Simulation summary

At the HSE06 ΔSCF on r2SCAN+rVV10 geometries level, a C atom (in C2H5Cl3W; bonded to 3 H and C) of the adsorbed product of the step O-WCl4* + BEt3 → O-WEtCl3* + BEt2Cl (earlier: WCl5 binds at O-H and loses Cl as HCl) on α-cristobalite SiO2(101) slab with single (Q3) silanols at a coverage of 4.9 nm⁻² (at a coverage of 0.61/nm²) (remark: its lab check passed, but had no case like this; the product may have lower forms) shows a C 1s binding energy (referenced to the vacuum level of the adsorbate-free surface, calibrated to one measured line) of 290.29 eV.
According to r2SCAN, a Ga atom (bonded to 4 O; 2.44 Å from the defect) at interstitial H (charge +1; as a hydroxyl; nearest metals Ga at 2.3 Å, Zn at 2.4 Å, Ga at 2.4 Å, Ga at 2.6 Å and Zn at 2.7 Å) in amorphous Ga-Zn-O with Ga:Zn = 1:2 (remark: not checked against measurements; a learned potential made the glass; without the cell's charged background, about 0.2 eV higher per unit of positive charge; with the core hole its sign may differ) has an initial-state Ga 1s binding energy relative to the average for gallium in the defect-free film of -0.38 eV and an initial-state Ga 1s core-level shift (CLS) from the same atom's binding energy in the pristine structure of -0.03 eV.
According to r2SCAN+rVV10, a surface S atom (bonded to Zn, and to Ti of the adsorbate; accepting 2 H bonds from S; 0.1 Å below the adsorbate-free surface's top heavy atom) beside the adsorbed product of the step S-H* + TiCl4 → S-TiCl3* + HCl on zinc-blende ZnS(110) with one H2S per top-layer Zn, one third dissociated to SH + H (at a coverage of 0.82/nm²) (remark: the surface is metastable, as it has a lower form; the product may have lower forms) has an internuclear distance of the sulfur-zinc bond of 2.33 angstrom, a substrate–adsorbate bond distance d(S–Ti) of 2.20 angstrom and a minimum H···A hydrogen-bond distance with this atom as acceptor A and S as donor of 2.50 angstrom.
At the r2SCAN+rVV10 level, the band of the bend of CH bonded to two C and Rh (mixed with the in-plane vibration of H bonded to three Rh; the 6th highest in wavenumber of 6 such; 5 modes per cell) at the reacting site before the step C5H5* + H* → CpH (earlier: CpH dissociates at a bond to H) on clean Rh(111) surface (in-plane cell area of 1.0 nm²) (remark: such values missed their lab check in r2SCAN+rVV10) shows a mean harmonic wavenumber weighted by IR intensity of 793 cm-1 and a harmonic frequency ω of the deuterated analog (D for H) of 584 cm-1.
At the HSE06 level, the zinc-aluminum pair (Zn_Ga–Al_Ga) in GaN (charge 0, spin 1/2, about C1 symmetry, nucleus: Ga with 4 N at 1.95 Å, 5.04 Å from the atom with the most spin) (remark: the isotropic part lacks core polarization) shows a ⁶⁹Ga isotropic hyperfine coupling of -16.2 MHz and an anisotropic part (A∥ − a_iso)/2 of the ⁶⁹Ga hyperfine interaction of 2.72 MHz.
According to rev-vdW-DF2, SiH4* dissociation to SiH3* and H* on the Co/Si-terminated CoSi(100) surface with 13.7 preadsorbed Si atoms per nm² (in-plane cell area 1.17 nm²) has a Si–H distance in the transition state, breaking bond of 1.69 angstrom, an imaginary frequency of the transition state (magnitude, rigid slab) of 344 cm-1, a total net Bader charge of the adsorbed species in the TS geometry of -0.20 e and a ΔE_ZPE‡ for the forward reaction of -0.07 eV.
At the optB88-vdW//rev-vdW-DF2 level, SiH2Cl2 on Si-terminated TaSi2(10-12) with a preadsorbed CH3O density of 7.9 × 10¹⁴ cm⁻² (in-plane cell area 1.53 nm²) (remark: the same calculation in rev-vdW-DF2 missed its lab check on clean surfaces; the surface itself rearranges; the layer rearranges into a lower form than its reference; an adsorbed state may be short-lived; it may split as it lands; the layer has a lower arrangement that the search missed; the search may have missed a lower arrangement of the layer; may include a further rebuilding of the surface) shows a chemisorption or physisorption energy (negative if bound) of -0.45 eV.
At the r2SCAN+rVV10 level, single Cs atom on freestanding 1T-HfS2 monolayer with two S vacancies at nearest sites on opposite faces (in its adsorbed configuration) (remark: this method missed its lab check) shows a normal distance to the central plane of the 2D layer of 3.57 angstrom.
According to RPBE ΔSCF on r2SCAN+rVV10 geometries, a C atom (in C2H6N; bonded to 3 H and N; one of 2 alike) of reacted Sn(NMe2)4 (split into C6H18N3Sn (on Ni and Si) and C2H6N (on Si)) on bare NiSi(010), in the setting Pnma, whose b is the shortest axis (coverage 0.44 per nm²) (remark: its lab check passed, but had no case like this; the thin slab distorts; the surface is metastable, as it has a lower form; other products may be lower) has a C 1s BE (vs. EF, one-point calibration to experiment) of 285.33 eV.
According to r2SCAN+rVV10 on r2SCAN geometries, one impact of a neutral 25 eV H atom on amorphous InGaZnO4 with no surface termination (incidence along the surface normal, lateral distance 0.86 Å to the O atom 2.0 Å below the top and 1.02 Å to the Zn atom 2.0 Å below the top, slab temperature 0 K, at peak projectile force) (remark: not checked against measurements; one trajectory, not a mean; a learned potential made the glass) has a potential energy change ΔE_pot from the resting slab and far-off projectile of 3.62 eV.
At the PBEsol level, an extra N atom at an interstitial site in an amorphous Ta2O5 stack between TiN(001) electrodes, O-enriched by 5.2 per nm² (interface #1, 0.8 Å from the electrode's outermost atomic layer, 8.6×10¹³/cm²) (remark: one site in one model) shows a number of electrons the electrode gains from the defect, from Bader analysis of -0.82 and a Bader charge of the N atom of -0.83 e.
At the r2SCAN+rVV10 level, an F atom (in F5W; bonded to W) of the adsorbed product of the step WF6 → WF5* + F* on clean Co(0001) surface (at a coverage of 1.19/nm²) (remark: the product may have lower forms) shows an internuclear distance of the fluorine-tungsten bond of 1.85 angstrom and a perpendicular height above the outermost heavy atom of the adsorbate-free substrate of 3.4 angstrom.
At the HSE06 level, F on O's site next to In on Hf's site in monoclinic HfO2 (P21/c) (charge -1, spin 1/2, on the O site with 3 Hf at a mean 2.08 Å, about C1 symmetry, nucleus: O with 3 Hf at 2.10 to 2.16 Å and 1 In at 2.33 Å, 2.33 Å from the atom with the most spin) (remark: this charge is never the stable one) shows a p contribution to the site's PAW-sphere spin magnetisation of 0.031 electrons.
At the HSE06 level, ruthenium incorporated on the silicon sublattice in zircon-type ZrSiO4 (μi = μi(pure element) for every species) (remark: a hybrid suits this metal reservoir poorly; not checked against measurements) shows a formation energy at the VBM for charge state -2 of 17.21 eV, a formation energy at the VBM for charge state -3 of 22.57 eV and a formation energy at the VBM for charge state -4 of 28.82 eV.
At the HISS level, a Ge dangling bond (backed by three O) with added Cl near the interface of nitrided GeO2 on Ge(001) (d_int = 5.1 Å (in a-GeO2, from interface #1)) (remark: one site in one model; the defect moves or rebonds away from this site; the site was built around H, so may be tight; a lower structure may be missing; not checked against measurements) shows an energy required to remove Cl as a free atom with EF at the top of the Ge valence band of 3.41 eV.
According to r2SCAN+rVV10, a C atom (in a molecule with no bond to the surface; bonded to 2 H, N and C; one of 2 alike) of intact adsorbed SiMe3(NEt2) on amorphous Al2O3 with 7.2 OH groups/nm² (at a coverage of 0.90/nm²) (remark: one small patch, and a learned potential made the glass; the surface is metastable, as it has a lower form) has a shortest C–H bond length of 1.09 angstrom, a longest C–H bond length of 1.10 angstrom, an internuclear distance of the carbon-nitrogen bond of 1.48 angstrom, a C–C bond length of 1.52 angstrom and a perpendicular height above the outermost heavy atom of the adsorbate-free substrate of 0.7 angstrom.